Within PBEsol + spin-orbit coupling, rhombohedral Ta2Nb3Mo2 (space group No. 166) is found to have a resistivity temperature coefficient α at 300 K of 0.37 % per K, a ρ(77 K) of 2.2 μΩ·cm, a resistivity of a 8 nm nanowire along the most favorable of the three axes at 300 K of 23 μΩ·cm, a current-weighted MFP at 300 K of 5.3 nm, a transport relaxation time τtr (Drude model, 300 K) of 7.8 fs and an electronic thermal conductivity κe at 300 K estimated using the Wiedemann-Franz law of 48 W m⁻¹ K⁻¹. Within r2SCAN meta-GGA, rhombohedral AgZnAl2 (space group No. 166) is found to have a resistivity temperature coefficient α at 300 K of 0.37 % per K, a ρ(77 K) of 1.2 μΩ·cm, a resistivity of a 8 nm nanowire along the most favorable of the three axes at 300 K of 15 μΩ·cm, a current-weighted MFP at 300 K of 14 nm, a transport relaxation time τtr (Drude model, 300 K) of 11 fs and an electronic thermal conductivity κe at 300 K estimated using the Wiedemann-Franz law of 92 W m⁻¹ K⁻¹. tetragonal Ta5As4 (space group No. 87) was studied in r2SCAN meta-GGA, where its resistivity temperature coefficient α at 300 K equals 0.36 % per K, its ρ(77 K) equals 7.3 μΩ·cm, its resistivity of a 8 nm nanowire along the most favorable of the three axes at 300 K equals 48 μΩ·cm, its current-weighted MFP at 300 K equals 6.8 nm, its transport relaxation time τtr (Drude model, 300 K) equals 15 fs and its electronic thermal conductivity κe at 300 K estimated using the Wiedemann-Franz law equals 15 W m⁻¹ K⁻¹. Heusler YPd2Sn was studied in r2SCAN meta-GGA, where its resistivity temperature coefficient α at 300 K equals 0.34 % per K, its ρ(77 K) equals 25 μΩ·cm, its resistivity of a 8 nm nanowire along the most favorable of the three axes at 300 K equals 130 μΩ·cm, its current-weighted MFP at 300 K equals 2.3 nm, its transport relaxation time τtr (Drude model, 300 K) equals 2.3 fs and its electronic thermal conductivity κe at 300 K estimated using the Wiedemann-Franz law equals 7.3 W m⁻¹ K⁻¹. Within PBEsol + spin-orbit coupling, MnP-type ZrTe is found to have a resistivity temperature coefficient α at 300 K of 0.36 % per K, a ρ(77 K) of 12 μΩ·cm, a resistivity of a 8 nm nanowire along the most favorable of the three axes at 300 K of 82 μΩ·cm, a current-weighted MFP at 300 K of 5.4 nm, a transport relaxation time τtr (Drude model, 300 K) of 14 fs and an electronic thermal conductivity κe at 300 K estimated using the Wiedemann-Franz law of 10 W m⁻¹ K⁻¹.